DFT results

BLYP predicts that a (001) slab of SnRuLa (C2/m) (slab thickness = 14.9 Å) has a DOS near E_F (about ±0.2 eV) of 0.496 states/eV per atom.
DFT-PBEsol gives a (001) slab of Mo2Nb2Zr (Cmcm) (slab thickness = 7.0 Å) a DOS near E_F (about ±0.2 eV) of 1.235 states/eV per atom.
DFT-PBEsol gives a (100) slab of In5N2P2Sb (I-4m2) (slab thickness = 5.9 Å) a DOS near E_F (about ±0.2 eV) of 0.139 states/eV per atom.
DFT-PBEsol gives a (101) surface slab of NiTi2 (parent-cubic {310} orientation, thickness of about 14 Å, with replacement of the outermost titanium by zirconium) a DOS near E_F (about ±0.2 eV) of 0.919 states/eV per atom.
DFT-r2SCAN predicts that a (10-11) slab of RhIr4 (R-3m) (slab thickness = 9.3 Å) has a DOS near E_F (about ±0.2 eV) of 1.204 states/eV per atom.
DFT-r2SCAN gives a (100) slab of Pd7ScAs2 (I4/mmm) (slab thickness = 8.0 Å) a DOS near E_F (about ±0.2 eV) of 0.423 states/eV per atom.
DFT-PBEsol gives a (110) slab of La3NTeSe (P2_1/m) (slab thickness = 7.6 Å) a DOS near E_F (about ±0.2 eV) of 0.557 states/eV per atom.
rev-vdW-DF2 predicts that the (100) surface of LaIrRhAs2 (P4/nmm) (6.5 Å film) has a DOS near E_F (about ±0.2 eV) of 0.731 states/eV per atom.
DFT-PBEsol gives a (110) slab of Zn3Cu2Ta (P4/mmm) (slab thickness = 6.0 Å) a DOS near E_F (about ±0.2 eV) of 0.572 states/eV per atom.
DFT-HSE06 gives a (110) slab of Sc8Y (I4/mmm) (slab thickness = 6.9 Å) a DOS near E_F (about ±0.2 eV) of 1.379 states/eV per atom.
DFT-r2SCAN predicts that a (100) slab of NiPtRhW (I-4m2) (slab thickness = 9.5 Å) has a DOS near E_F (about ±0.2 eV) of 0.962 states/eV per atom.
DFT-HSE06 gives a (110) slab of GaNiRuMn (F-43m) (slab thickness = 8.3 Å) a DOS near E_F (about ±0.2 eV) of 0.355 states/eV per atom, a spin polarisation near the Fermi level of -5.86 % and a largest atomic spin magnetic moment of 4.256 μ_B.
DFT-PBEsol predicts that a (010) slab of Zn5Rh6B (Immm) (slab thickness = 8.9 Å) has a DOS near E_F (about ±0.2 eV) of 0.611 states/eV per atom.
HISS gives the (10-11) surface of FeNi6 (R-3) (8.2 Å film) a DOS near E_F (about ±0.2 eV) of 0.229 states/eV per atom, a spin polarisation near the Fermi level of -18.54 % and a largest atomic spin magnetic moment of 3.315 μ_B.
HISS predicts that Rh2CrTe4 (C2/m) has a DOS near E_F (about ±0.2 eV) of 0.202 states/eV per atom, a spin polarisation near the Fermi level of 84.81 % and a largest atomic spin magnetic moment of 3.748 μ_B.
DFT-HSE06 gives a (10-11) surface slab of Ag2Pt (parent-cubic {511} orientation, thickness of about 11 Å, with replacement of the outermost silver by palladium) a DOS near E_F (about ±0.2 eV) of 0.355 states/eV per atom.
vdW-DF-C09 gives a (10-10) slab of ZrTaCSn (P-3m1) (slab thickness = 11.4 Å) a DOS near E_F (about ±0.2 eV) of 0.639 states/eV per atom.
DFT-PBEsol predicts that a (110) slab of InZnAgPd (F-43m) (slab thickness = 9.0 Å) has a DOS near E_F (about ±0.2 eV) of 0.345 states/eV per atom.
DFT (LDA) gives the (111) surface of Ti3Sb (Pm-3m) (11.8 Å film) a DOS near E_F (about ±0.2 eV) of 1.386 states/eV per atom.
r2SCAN+SOC gives a (101) slab of Ti2Te (I4/mmm) (slab thickness = 13.0 Å) a DOS near E_F (about ±0.2 eV) of 1.188 states/eV per atom.
DFT (LDA) gives a (110) slab of GaCoMnNb (F-43m) (slab thickness = 8.3 Å) a DOS near E_F (about ±0.2 eV) of 0.889 states/eV per atom, a spin polarisation near the Fermi level of -24.77 % and a largest atomic spin magnetic moment of 3.093 μ_B.
r2SCAN+SOC predicts that GaRh2YSi (P4/nmm) has a DOS near E_F (about ±0.2 eV) of 0.581 states/eV per atom.
DFT-PBEsol gives LaPd4In2 (I4/mmm) a DOS near E_F (about ±0.2 eV) of 0.461 states/eV per atom, a Hill shear modulus of 35.04 GPa, a Hill Young's modulus E_H of 96.09 GPa, an elastic stiffness constant C11 of 181.7 GPa, an elastic stiffness constant C12 of 119.7 GPa and an elastic stiffness constant C13 of 87.13 GPa.
mBEEF predicts that the (10-11) surface of KRuO3 (R-3m) (17.9 Å film) has a DOS near E_F (about ±0.2 eV) of 0.443 states/eV per atom.
DFT-PBEsol gives Ni2CoVSi5 (Imm2) a DOS near E_F (about ±0.2 eV) of 0.364 states/eV per atom, a Hill shear modulus of 81.75 GPa, a Hill Young's modulus E_H of 213.2 GPa, a Hill-averaged Poisson ratio of 0.304, an aggregate compressional wave velocity V_P of 7.432 km s⁻¹ and a speed of sound (shear waves, polycrystal) of 3.943 km s⁻¹.
DFT-HSE06 gives a (001) slab of Nb4O5 (P4_2/nmc) (slab thickness = 7.2 Å) a DOS near E_F (about ±0.2 eV) of 0.124 states/eV per atom.
vdW-DF3-opt1 gives a free-standing 2D crystal of AlNi5Se2 (I4/mmm) (number of layers: 1) a DOS near E_F (about ±0.2 eV) of 0.449 states/eV per atom.
DFT-PBEsol gives InNiLa (P-62m) a DOS near E_F (about ±0.2 eV) of 0.838 states/eV per atom.
DFT-r2SCAN predicts that W7Ag (Cmmm) has a DOS near E_F (about ±0.2 eV) of 0.455 states/eV per atom.
r2SCAN+rVV10 predicts that a (11-20) slab of CoMgK2H6 (P-3m1) (slab thickness = 5.7 Å) has a DOS near E_F (about ±0.2 eV) of 0.431 states/eV per atom.
r2SCAN+SOC predicts that Al2NbHf3C2 (P3m1) has a DOS near E_F (about ±0.2 eV) of 0.316 states/eV per atom.
DFT-r2SCAN predicts that a (100) slab of Fe2LaPN (Cmcm) (slab thickness = 5.6 Å) has a DOS near E_F (about ±0.2 eV) of 0.877 states/eV per atom.